Computed values

[HSE06] rhombohedral lanthanum aluminium oxide in R-3c, substitutional Ge on the La site (Ge_La): nearest-neighbor Ge-O distance (charge state +1) = 1.85 Å, Ge off-site displacement, q = +1 = 1.12 Å, nearest-neighbor Ge-O distance (charge state -1) = 2.04 Å, Ge off-site displacement, q = -1 = 0.57 Å